Task: estimate the LAK + defect scattering theory result for C on Si's site near Si on Hf's site in tetragonal Hf$_{2}$Si (dihafnium silicide) [I4/mcm, tetragonal] (remark: not checked against measurements).
Answer: isotropic average of the dilute-limit defect resistivity per at.% 42.8 μΩ cm per at.%

Q: What does LAK + defect scattering theory give for an added S atom in NiSi [Pnma] (having taken the site of one Ni, which it pushed off) (remark: not checked against measurements; a host atom left its site as it relaxed; another form may be the real one; another form has nearly the same energy)?
A: The isotropic average of the dilute-limit defect resistivity per at.% is 37.0 μΩ cm per at.%.

Q: What does PBEsol + defect scattering theory give for Ni on Co's site near Co on Si's site in CoSi2 [Fm-3m] (remark: not checked against measurements)?
A: The dilute-limit defect resistivity per at.% is 25.1 μΩ cm per at.%.

Q: What does PBEsol + defect scattering theory give for the rearranged defect that started as Cl on the Al site in cubic LiAl (lithium aluminide) [Fd$\bar{3}$m, cubic] (remark: not checked against measurements; a host atom left its site as it relaxed)?
A: The dilute-limit defect resistivity per at.% is 97.0 μΩ cm per at.%.